Sr₂ZnAsBi (No. 36)
functional: DFT-r2SCAN
formation energy: -1.01 eV per atom

V2MoMn, (110) film, about 8 Å thick, with Hf for the outermost Mn
functional: DFT-PBEsol
work function: 4.50 eV

Ba₂CrO₃F (No. 129), neutral Ba vacancy (next to 9 O), 28-atom simulation cell
functional: PBEsol+DMFT
largest lasting moment of a d shell in the paramagnet: 2.908 μB
largest instantaneous moment of a d shell: 3.054 μB

TiV₂Mn (No. 71), (100)-oriented surface, 8.8 Å slab
functional: DFT-r2SCAN
remark: doubtful
density of states within about 0.2 eV of the Fermi level: 0.889 states/eV per atom
spin polarisation near the Fermi level: 20.54 %
largest spin moment on one atom: 4.098 μB

SrIr (Pnma)
functional: optB88-vdW
density of states within about 0.4 eV of the Fermi level: 0.547 states/eV per atom

TlNbOF₄ (No. 5), Zr replacing Nb, sublattice concentration 1/4
functional: DFT-r2SCAN
remark: doubtful
net spin moment of the cell: 0.104 μB
largest spin moment on one atom: 0.049 μB

MgScRhIn₃ (No. 51), Hf replacing Sc, sublattice concentration 1/4
functional: MS-B86bl
density of states within about 0.4 eV of the Fermi level: 0.323 states/eV per atom

La2NiGa6 (Fm-3m), (111) surface, 5.1 Å film
functional: DFT-HSE06
work function: 2.96 eV

Na₃TeF (No. 166), Se replacing Te, sublattice concentration 1/7
functional: DFT-r2SCAN
substitution energy: -0.27 eV

NbCr₂Se₆, neutral Se vacancy (next to 2 Cr and 1 Nb) in a sheet, 27-atom simulation cell
functional: DFT (LDA)
remark: doubtful: the result may have an error that comes from the set-up or the analysis
work function: 5.29 eV

Ag₅Cu₂ (No. 139)
functional: DFT-r2SCAN
lattice constant a: 2.880 Å
lattice constant c: 26.38 Å

Al₆PAs₅ (No. 5), (100)-oriented surface, 17.9 Å slab
functional: r²SCAN+D3(BJ)
electron affinity: 4.35 eV

Ba₂SnBiO₆ (No. 225), neutral Ba vacancy, 40-atom cell, chemical potentials of the pure elements
functional: DFT-PBEsol
formation energy: 6.47 eV

Zn₄Hg₄SeSTe₆ (No. 8)
functional: DFT-PBEsol
volume: 29.4 Å³ per atom

PdPtNi₂Ge₂ (No. 99), Au replacing Pd, sublattice concentration 1/4
functional: DFT-r2SCAN
substitution energy: 1.50 eV

KSrRhH₆ (No. 216), Ir replacing Rh, sublattice concentration 1/8
functional: r²SCAN+D3(BJ)-ATM
substitution energy: -0.60 eV

SrGa5 (P6/mmm), (11-20) surface, 4.6 Å film
functional: DFT-PBEsol
calculated band gap: 0.00 eV

Cu₂SiTe₃ (No. 44), (100)-oriented surface, 6.3 Å slab
functional: DFT-r2SCAN
mean distance to the nearest neighbour: 2.496 Å
distance between the film's outermost nuclei: 4.685 Å
shortest distance between two atoms: 2.324 Å

Y₃MnAl₃Si₂ (No. 189), (101̄0)-oriented surface, 11.8 Å slab
functional: HSE03
remark: not the ground state
magnetic moment: 0.36 μB per atom

V6Mo (R-3)
functional: DFT-PBEsol
remark: without LO-TO splitting
highest zone-center phonon: 260 cm⁻¹

Ta₃Cr₅N₄ (No. 99), neutral N vacancy (site 1 of 4), 48-atom cell, chemical potentials of the pure elements
functional: DFT-PBEsol
remark: doubtful
formation energy: 2.66 eV

Mo4MgAl19 (C2), far pair
functional: DFT-r2SCAN
lattice constant a: 16.91 Å
lattice constant b: 9.765 Å
lattice constant c: 8.894 Å
shortest distance between the two Mg atoms: 4.702 Å

InGaPSb (No. 25), (100)-oriented surface, 14.7 Å slab
functional: DFT-r2SCAN
mean distance to the nearest neighbour: 2.521 Å
distance between the film's outermost nuclei: 13.60 Å
shortest distance between two atoms: 2.342 Å

Mg₂PdGa₈ (No. 65), Pb replacing Ga (site 1 of 3), sublattice concentration 1/24
functional: DFT-r2SCAN
remark: doubtful: it relaxed to a cell whose proportions differ from the given one's by over 8%
substitution energy: 0.06 eV